With GGA-PBEsol, we obtain for Fe3Co3Pt2Ni2 [P4mm] a lattice constant a of 2.776 Å and a lattice constant c of 15.23 Å. With r²SCAN, we obtain for Al3Ga3N7Sc [R3m, No. 160] a lattice constant a of 2.964 Å and a lattice constant c of 50.69 Å.